DFT results

1. Zr2TcCu (Fm-3m): DFT-r2SCAN elongation of the equilibrium shape 1, flatness of the equilibrium shape 1, share of the equilibrium shape on its main form of face 47 %, mean surface energy of the equilibrium shape 1.939 J/m², formation energy of a 5 nm particle -0.027 eV per atom, sphericity of the equilibrium shape 0.96
2. tetragonal SrCu2S2 (I4_1/amd, #141): DFT-r2SCAN (remark: with most of the surface rearranged) elongation of the equilibrium shape 1.1, flatness of the equilibrium shape 1, share of the equilibrium shape on its main form of face 37 %, mean surface energy of the equilibrium shape 0.47 J/m², formation energy of a 5 nm particle -0.993 eV per atom, sphericity of the equilibrium shape 0.92
3. tetragonal FeCo8 (I4/mmm, #139): DFT-r2SCAN elongation of the equilibrium shape 1.04, flatness of the equilibrium shape 1, share of the equilibrium shape on its main form of face 43 %, mean surface energy of the equilibrium shape 2.53 J/m², formation energy of a 5 nm particle 0.211 eV per atom, sphericity of the equilibrium shape 0.96
4. Eu2SiN3 (Cmce): DFT-r2SCAN elongation of the equilibrium shape 1.15, flatness of the equilibrium shape 1.17, share of the equilibrium shape on its main form of face 35 %, mean surface energy of the equilibrium shape 1.225 J/m², formation energy of a 5 nm particle -1.283 eV per atom, sphericity of the equilibrium shape 0.89
5. K2ZnTe2 (Ibam): r2SCAN+rVV10 elongation of the equilibrium shape 1.31, flatness of the equilibrium shape 1.24, share of the equilibrium shape on its main form of face 30 %, mean surface energy of the equilibrium shape 0.30 J/m², formation energy of a 5 nm particle -0.943 eV per atom, sphericity of the equilibrium shape 0.904
6. rhombohedral LaGdO2 (R-3m, #166): DFT-r2SCAN elongation of the equilibrium shape 1.02, flatness of the equilibrium shape 1, mean surface energy of the equilibrium shape 1.03 J/m², formation energy of a 5 nm particle -2.930 eV per atom, sphericity of the equilibrium shape 0.933
7. rhombohedral Sc2VRe3 (R-3m, #166): DFT-r2SCAN elongation of the equilibrium shape 1, flatness of the equilibrium shape 1.055, mean surface energy of the equilibrium shape 2.70 J/m², formation energy of a 5 nm particle 0.006 eV per atom, sphericity of the equilibrium shape 0.97
8. Sr2ZnS3 (Pnma): r2SCAN+rVV10 elongation of the equilibrium shape 1.04, flatness of the equilibrium shape 1.04, share of the equilibrium shape on its main form of face 28 %, mean surface energy of the equilibrium shape 0.71 J/m², formation energy of a 5 nm particle -1.823 eV per atom, sphericity of the equilibrium shape 0.92